Simulation summary

hcp Ru asymmetric GB, 19°, (5 2 -7 -16)/(1 5 -6 -17)
functional: PBEsol + Landauer transport
remark: the same calculation in r2SCAN missed its lab check; may not be converged
Sharvin-corrected specific resistance: 0.517 fΩ m²
R̄ (incident from (5 2 -7 -16) grain): 47.4 %
R̄ (incident from (1 5 -6 -17) grain): 47.7 %
areal Landauer conductance: 0.9191 ×10¹⁵ S/m²

MgO, substitutional sulfur impurity at the oxygen site (S_O), total magnetization (μB): 1 for q = +1, 0 for q = 0
functional: HSE06 hybrid DFT
remark: the carrier changes its orbital on the way; from an extrapolated curve; such barriers missed their lab check, and real ones can be far lower
classical barrier for hole capture at charge state 0 (configuration-coordinate diagram): 0.02 eV

gas-phase dissociation Ti(SiMe3)Cl3 → Ti(SiMe3)Cl2 + Cl
functional: r2SCAN-D4//ωB97X-D3(BJ)
remark: not checked against measurements
bond dissociation energy (BDE) at 0 K: 4.72 eV

polar Pca2₁ phase of HfO2 with 6.25 cat.% Ca and 6.25 cat.% Mo, at zero stress, one Hf28Ca2Mo2O64 SQS realization, spatially uniform switching, roles of polar and spacer layers exchanged
functional: HSE06 on r2SCAN+rVV10 geometries
remark: another path to the same state is lower
computed energy band gap (at the transition state): 3.6 eV

gas-phase reaction Ti(NHEt)(NMe2)3 → Ti(NMe2)3 + NHEt
functional: PBE0-D3(BJ)
reactant Ti-N distance to the leaving group: 1.913 Å
total Wiberg-Mayer bond index to the leaving ligand: 0.94
relaxed force constant of the bond that breaks: 287 N/m
Σq_Bader over the atoms of the leaving ligand, reactant state: -0.56 e
non-ZPE-corrected dissociation energy to fragments in their unrelaxed geometries: 385 kJ mol⁻¹

carbon at the Σ17 (530) symmetric grain boundary with tilt axis [001] in body-centred cubic molybdenum, interstitial site, solute coverage 1.15 atoms/nm²
functional: PBEsol + Landauer transport
remark: the same calculation in r2SCAN missed its lab check on pure metals' clean boundaries; may not be converged
RA_doped − RA_clean: -0.055 fΩ m²
Sharvin-corrected specific resistance: 0.756 fΩ m²
average electron reflection coefficient: 48.3 %
areal Landauer conductance: 0.6389 ×10¹⁵ S/m²

the gas-phase reaction Sr(C5Me5)2 → Sr(C5Me5) + C5Me5
functional: PBE0-D3(BJ)
remark: not checked against measurements
BDE at 298 K: 312.7 kJ mol⁻¹
ΔS of reaction at T = 298 K and p = 1 bar: 191 J/(mol K)

monoclinic HfO2 (P21/c), iron hopping between interstitial positions, path: the lowest for long-range travel, charge +3
functional: r2SCAN meta-GGA
remark: a change of spin could lower the barrier; a rival form or path lies close; the supercell may bias an open shell's anisotropy; not checked against measurements
biaxial strain sensitivity of the activation energy for migration, (001) plane, tension positive: 39 meV/%
change in migration barrier per unit tensile strain, uniaxial stress along [100]: 31 meV/%

two-atom system of uncharged S and Cl in free space, zero of energy at infinitely separated atoms, lowest electronic state obtained
functional: scalar-relativistic MP2
remark: not checked against measurements
pair potential V(r) at r = 0.45 Å: 904.8 eV
pair potential V(r) at r = 0.5 Å: 674.0 eV
pair potential V(r) at r = 0.6 Å: 403.0 eV
pair potential V(r) at r = 0.7 Å: 260.8 eV
pair potential V(r) at r = 0.8 Å: 175.6 eV
pair potential V(r) at r = 0.9 Å: 117.1 eV

NiO(dmap) adsorbed on Ni(111), dmap: 1-dimethylamino-2-propoxide
functional: rev-vdW-DF2
longest C-N bond length in the adsorbate: 1.49 Å

the gas-phase reaction Cu(dmamp)2 → Cu(dmamp) + dmamp, dmamp: 1-dimethylamino-2-methyl-2-propoxo
functional: ωB97M(2)//PBE0-D3(BJ)
remark: not checked against measurements
BDE at 298 K: 351.1 kJ mol⁻¹

reaction [Ag(C3H4N2)(H2O)2]⁺ ⇌ [Ag(C3H4N2)(OH)] + H2O + H⁺ in aqueous solution, ligand, in any protonation state: imidazole
functional: ωB97M-V/SMD//B3LYP-D4 with 12 explicit outer waters plus a DLPNO-CCSD(T) correction found without them
remark: the same calculation in ωB97M-V/SMD missed its lab check; the method's mean absolute error on like measurements is 1.9 log units
acid ionization constant (pK_a) at 25 °C: 9.8

monoclinic MoAs2 (C2/m), r2SCAN-optimized geometry with lattice parameters b < c < a
functional: DFT (PBEsol)
constant-mean-free-path ρλ (harmonic mean over the three principal axes): 24.7 ×10⁻¹⁶ Ω m²

non-crystalline Ga2O3, O atom (bonded to 3 Ga; 2.58 Å from the defect) at interstitial H (charge -1; as H on metal; nearest metals Ga at 1.5 Å, Ga at 2.9 Å, Ga at 2.9 Å, Ga at 3.0 Å and Ga at 3.0 Å)
functional: r2SCAN meta-GGA
remark: such values missed their lab check; a learned potential made the glass; usually not the lowest form at this charge; includes a lasting rearrangement of the glass
C_Q(¹⁷O): 5.51 MHz
EFG asymmetry parameter η: 0.78

tetragonal (P42/nmc) ZrO2 with Ge on 6.25% of the cation sites, clamped to the polar phase's (111) plane at -1% biaxial strain, in its own lowest orientation, one quasi-random Zr30Ge2O64 cell
functional: r2SCAN+rVV10
mean atomic charge of Ge from Bader analysis: 2.50 e
mean atomic charge of Zr from Bader analysis: 2.70 e
mean atomic charge of O from Bader analysis: -1.34 e

dissociation step *Al(C2H5)3Br → *Al(C2H5)2Br + *C2H5 on the (111) facet of Al3Sc terminated by both Al and Sc
functional: rev-vdW-DF2
remark: this method puts whole depositions too far uphill
reaction energy relative to isolated adsorbed species, without coadsorbate interactions: -0.64 eV

amorphous In-Ga-Zn oxide (In:Ga:Zn = 5:1:6), O atom (bonded to 3 In and 1 Zn at 2.04 to 2.25 Å), defect-free, quenched sample 2
functional: r2SCAN with semicore states
remark: such values missed their lab check; a learned potential made the glass
C_Q(¹⁷O): -2.24 MHz

amorphous indium gallium zinc oxide with an atomic ratio of In:Ga:Zn = 1:1:4, O atom (bonded to 3 In and 1 Zn; 3.89 Å from the defect) at interstitial H (charge +1; as a hydroxyl; nearest metals Zn at 2.5 Å, In at 2.6 Å, Ga at 2.7 Å, In at 2.8 Å and Zn at 2.9 Å)
functional: r2SCAN meta-GGA
remark: such values missed their lab check; a learned potential made the glass
C_Q(¹⁷O): 2.24 MHz
EFG asymmetry parameter η: 0.40

Ru(acac)(CO)2 adsorbed on Al-terminated RuAl(100), acac: acetylacetonate
functional: rev-vdW-DF2
net QTAIM charge on the adsorbate: -2.83 e
Δφ on adsorption at 1.61 nm² per adsorbate: 0.68 eV
upper end of the adsorbate's harmonic vibrational spectrum: 3078 cm-1

amorphous indium gallium zinc oxide with an atomic ratio of In:Ga:Zn = 2:2:1, O atom (neighbours Zn at 1.89 Å (which has 4 O), In at 2.05 Å (5 O), In at 2.07 Å (6 O)), pristine, quenched model 2
functional: HSE06 ΔSCF on r2SCAN geometries
remark: not checked against measurements; a learned potential made the glass
XPS chemical shift ΔEb of the O 1s level relative to its mean in the defect-free film: -0.76 eV

R3m InGaZnO4 with 11.1% of the Zn atoms replaced by Ti (1.4×10²¹ cm⁻³), ordered uncharged dopants in a crystal with separate gallium and zinc layers, r2SCAN-optimized lattice of the undoped material, spin-orbit effects ignored
functional: LAK on r2SCAN geometries
remark: not checked against measurements
scattering potential of the dopant for conduction electrons (product of cell volume and r.m.s. matrix element, wave vector change 0.73 Å⁻¹, 1.51 eV from the band edge): 16 eV Å³

amorphous InGaZnO4 (cooled at 3 K/ps), O atom (bonded to 2 In, 1 Ga and 1 Zn; 2.93 Å from the defect) at an O vacancy holding one H (charge -1; as H on metal; the missing O was bonded to 2 In and 1 Ga; nearest metals Ga at 1.7 Å, In at 1.8 Å, In at 2.2 Å, Ga at 3.3 Å and Zn at 3.5 Å)
functional: r2SCAN meta-GGA
remark: not checked against measurements; a learned potential made the glass; it may ionize in a larger cell; metals trap two of the electrons, and in HSE06 such forms are almost never as stable as charge +1; without the cell's charged background, about 0.2 eV higher per unit of positive charge; with the core hole its sign may differ
O 1s binding energy shift without final-state effects, relative to the O average in the defect-free film: 0.25 eV
initial-state O 1s core-level binding energy shift relative to the same atom in the defect-free structure: 0.07 eV

decomposition of the BO adsorbate to B and O adatoms on mixed Al/Ir-terminated IrAl(110)
functional: RPBE//rev-vdW-DF2
activation energy (Ea) relative to the adsorbed reactant state: 1.96 eV

Si-N bond-breaking reaction in wet etching of silicon nitride by aqueous HF plus H3O⁺ (cluster model Si(NHSiH3)(NH2)2-NHSiH3), reactants plus 3 explicit H2O, preformed etchant complex conc. 1 M, associative mechanism
functional: PBE0-D3(BJ)/SMD//B3LYP-D4
remark: this method missed its lab check
Gibbs free energy of the reactant complex relative to the separated reactants at 25 °C: -36.2 kJ mol⁻¹
Gibbs free energy of the first transition state (Si-F bond formation) relative to the separated reactants at 25 °C: -13.1 kJ mol⁻¹
ΔG for forming the first intermediate, an adduct, from the separate reactants at 25 °C: -101.6 kJ mol⁻¹
ΔG‡(TS2) with respect to the separated reactants for Si–O bond formation at 25 °C: -50.9 kJ mol⁻¹
relative Gibbs energy of the adduct INT2 (25 °C, separated reactants as zero): -79.2 kJ mol⁻¹
relative Gibbs energy of intermediate 3 (adduct, 25 °C, separated reactants = 0): -58.2 kJ mol⁻¹

clean Pt(111), Cl atom (in Cl3Hf; bonded to Hf, and to Pt of the surface) of the adsorbed product of the step HfCl4 → HfCl3* + Cl*, adsorbed at an areal density of 0.94/nm²
functional: RPBE ΔSCF on r2SCAN+rVV10 geometries
remark: not checked against measurements; the program warned about the relaxation's electronic state; the product may have lower forms
Cl 2p3/2 core-electron binding energy shift (ΔCEBE) relative to Cl bound to Hf in an isolated HfCl4 molecule once the adsorbate-free substrate's work function is added: -2.44 eV

gaseous BO2, name: boron dioxide
functional: ωB97X-D3(BJ)
harm. freq. (mode 1/4, ascending): 421 cm-1
harm. freq. (mode 2/4, ascending): 510 cm-1
harm. freq. (mode 3/4, ascending): 1085 cm-1
harm. freq. (mode 4/4, ascending): 1101 cm-1

quartz (SiO2) (P3221), carbon–sulfur defect pair (C_Si–S_O), charge 0, atom: S with 1 C at 1.86 Å and 1 Si at 2.09 Å, part of the defect
functional: r2SCAN meta-GGA
ground-state partial charge on sulfur from Bader analysis: -0.70 e

amorphous Si3N4 with 4.3 NH2 and 4.3 NH per nm², reaction N-H* + WF6 → N-WF5* + HF at a full inhibitor layer of acetic acid (bound by AcOH + NH2* → C2H3O2* + NH3; 4.3 per nm²), 1.16 nm² cell
functional: r2SCAN+rVV10
remark: one patch of a glass that a learned potential made; the slab has a lower form
length of the reacting H–F bond in the transition-state structure: 1.08 Å
length of the reacting W–N bond in the transition-state structure: 2.01 Å
length of the reacting N–H bond in the transition-state structure: 1.39 Å
length of the reacting W–F bond in the transition-state structure: 2.28 Å

InAs (F-43m) with Se on 3.12% of the As sites (5.6×10²⁰ cm⁻³), periodic array of neutral dopants, at the undoped r2SCAN+rVV10 lattice, no spin-orbit coupling
functional: HSE06 on r2SCAN geometries
remark: not checked against measurements; the sampled k-points may miss some valleys
Fermi energy EF above the conduction-band minimum (CBM): 1.387 eV

Ti(CH3NCH2) on the Si-terminated C49-TiSi2(021) surface (a < c < b)
functional: RPBE//rev-vdW-DF2
remark: the same calculation in rev-vdW-DF2 missed its lab check
energy of formation from Ti(s), CH4(g), NH3(g) and H2(g): 1.35 eV

Ge, arsenic–phosphorus defect pair (As_Ge–P_Ge), ground-state structure at each charge state q
functional: r2SCAN meta-GGA
remark: the pair may not be bound; one charge would lose its carrier to a band
(2+/+) defect level above the top of the valence band: -0.03 eV
shift per unit pressure of the (+2/+1) defect level measured from the valence band edge, ET − EV: 6 meV/GPa
linear pressure coefficient of E_CBM − ε(+2/+1): 40 meV/GPa

non-crystalline In2O3, In atom (bonded to 6 O; 3.56 Å from the defect) at interstitial H (charge -1; as H on metal; nearest metals In at 1.8 Å, In at 2.0 Å, In at 3.1 Å, In at 3.4 Å and In at 3.4 Å)
functional: r2SCAN meta-GGA
remark: not checked against measurements; a learned potential made the glass; usually not the lowest form at this charge; includes a lasting rearrangement of the glass; without the cell's charged background, about 0.2 eV higher per unit of positive charge; with the core hole its sign may differ
In 1s binding energy shift without final-state effects, relative to the In average in the defect-free film: -0.02 eV
initial-state In 1s core-level binding energy shift relative to the same atom in the defect-free structure: -0.14 eV